First-principles data

Compound & System & Theory & Result \\
\hline
gas-phase reaction MoCp2 + SiF(OH)(OSiH3)2 → MoH(OSiF(OSiH3)2)Cp2 & second reactant: a molecular model of a silanol beside a fluoride; surface modeled: silica & ωB97X-D3(BJ) & Hirshfeld charge on the Mo in the first reactant 0.36 e; H-O distance (reacting bond in the second reactant) 0.96 Å; H-O Mayer bond order (reacting bond in the second reactant) 0.93 \\
gas-phase reaction MoOCl4 + Si(OCH3)(OSiH3)3 → Mo(OSi(OSiH3)3)(CH3O)Cl4 & second reactant: a molecular model of a methoxy group; surface modeled: silica & ωB97X-D3(BJ) & Hirshfeld charge on the Mo in the first reactant 0.82 e; Si-O distance (reacting bond in the second reactant) 1.62 Å; Si-O Mayer bond order (reacting bond in the second reactant) 1.24; Hirshfeld charge on the Si at the reaction site in the second reactant 0.6 e \\